crystal; symmetry; method; remark; maximum magnetic moment on an individual atom [μ_B]; net magnetization [T]; energy advantage of parallel spin alignment over the best alternative arrangement [meV per magnetic atom]
LaMnF6; C2/c; HSE06; the magnetic order is undecided; 3.27; 0.39; 0.0
Ta₂CoO₇; P-1; r2SCAN+U+rVV10; -; 1.03; 0.00; -17